Computed values

Crystal & Space group & System & Method & Result \\
\hline
orthorhombic BaSc35As25S10 & Pmm2, No. 25 & - & r2SCAN & ΔHf -1.73 eV atom⁻¹ \\
trigonal Mg2In2Sn2O9 & P-3c1, No. 165 & - & r2SCAN & atomic volume 11.9 Å³/atom \\
orthorhombic Ca4TlN & Cmcm, No. 63 & neutral missing N atom, N-rich & r²SCAN+rVV10 & formation enthalpy 3.68 eV \\
GeSb2O7 & C2/c & - & r2SCAN & rigidity modulus 104 GPa; modulus of elasticity in tension 258 GPa \\
Sc5Hf5C2N8 & Cmmm & (010) surface & the study of adsorption in HSE06 (starting from r²SCAN's structures) & HSE06 adsorption energy of H 0.49 eV \\
MgCu2-type SrAl2 & - & - & r2SCAN & rigidity modulus 40 GPa; modulus of elasticity in tension 96 GPa \\
hexagonal ThNi2(0001) slab & P6/mmm, No. 191 & no spin & r2SCAN & specific surface energy 1.64 J m-2 \\
monoclinic CsSc13In12Hf5Se36 & P2/m, No. 10 & - & r²SCAN+rVV10 & rigidity modulus 17 GPa; modulus of elasticity in tension 43 GPa \\